When rhombohedral BaBiO3 (space group R-3) is calculated with optB88-vdW, the lowest optical phonon frequency at Γ (imaginary shown as negative) is 24.17 cm^-1.

When BaSrCuGa (space group R3m) is calculated with HSEsol, the N(E) within ~0.2 eV of E_F is 0.639 states/eV per atom and the average Fermi velocity is 2.968 10⁵ m/s.

We ran PET-OMat-S (machine-learned potential) on SnSi2 (space group C2/m) and found that its V/N is 24.9 Å³ per atom.

We ran r2SCAN on SrBePH (space group P3m1) and found that its hole effective mass (harmonic mean over directions) is 0.790 m0.

When Sc6Ir3Ni2Pd (space group Cmmm) is calculated with PBEsol, the calculated energy gap is 0.00 eV.

We ran r2SCAN on CsRbLi4I6 (space group C2/m) and found that its lowest optical phonon frequency at Γ (imaginary shown as negative) is -80.02 cm^-1, its average electronic part of the relative permittivity is 3.152 and its direction-averaged n(0) is 1.775.

When Sc2ZnSiO6 (space group R3) is calculated with PBEsol, the effective mass of electrons is 0.54 m0.

When BaMgSe2O6 (space group R-3) is calculated with r2SCAN+D3(BJ), the hole effective mass (harmonic mean over directions) is 3.429 m0.